Formula  System  Method  Remark  Lattice thermal conductivity reduction at room temperature [%]  Defect contribution to the thermal resistivity at room temperature [m K/kW]
alpha-Al$_{2}$O$_{3}$  carbon incorporated on the aluminum sublattice, charge state +1, off-center C, free-carrier scattering neglected, defect concentration 1×10²⁰ cm⁻³, directionally averaged  HSE06 (partly with r2SCAN force constants) + T-matrix and Boltzmann transport  the same calculation in r2SCAN missed its lab check on dopants that give free carriers; the defect's scattering is probably a little low  23  7.9